DFT results

According to DFT-HSE06, interstitial Os in diamond cubic Si (Fd-3m) (in its lowest form at each charge) has an ε(0/-1) − E_VBM at ΔV/V = -1.5% (hydrostatic) of 1.100 eV and an ε(0/-1) − E_VBM at ΔV/V = +1.5% (hydrostatic) of 1.152 eV.

At the HISS level, a Si dangling bond (three O back bonds) near the interface of SiO2 with the polar faces of 4H-SiC (4.6 Å into the amorphous SiO2 from interface 1, the Si face, (0001), of 4H-SiC against SiO2, total charge 0, reaction: Si• + H2 → Si-H + H) (remark: one path at one site in one model; the same calculation in HSE06 missed its lab check) shows an energy of the initial state with respect to the neutral dangling bond plus free H2 of 0.02 eV, an apparent reaction barrier measured from the isolated neutral dangling bond and gaseous H2 of 0.50 eV, a FS energy referenced to the separated reactants, neutral dangling bond and gas-phase H2 of 0.24 eV and an E(separated products) − E(separated reactants) of 0.21 eV.